With PBE, we obtain for AlP [F-43m] (on the lattice of AlAs) a theoretical smallest direct gap of 2.311 eV. Measurements on unstrained AlP (zincblende, F-43m) find a smallest direct gap of 3.62 eV (298 K).
With PBE, we obtain for tetragonal Ti$_{2}$AlCu [P4mm] an avg. Fermi velocity v$_{F}$ of 2.390 10⁵ m/s.
With PBEsol, we obtain for hexagonal VTaC$_{2}$ [P-6m2] (remark: without LO-TO splitting) a highest-frequency Γ mode without LO–TO splitting of 797 1/cm.
With PET-OMAD-S (machine-learned potential), we obtain for Sc4SbP3 [Pm-3m] a polycrystalline shear modulus in the Voigt-Reuss-Hill approximation of 51.24 GPa, an E$_{Hill}$ of 130.0 GPa, a highest zone-center phonon frequency of the computed cell of 327.8 1/cm, a mixing enthalpy with respect to Fm-3m ScSb and Fm-3m ScP of 103.6 meV atom⁻¹, a Poisson's ratio (Hill) of 0.269 and a longitudinal wave velocity of the polycrystalline aggregate of 6.256 km/s.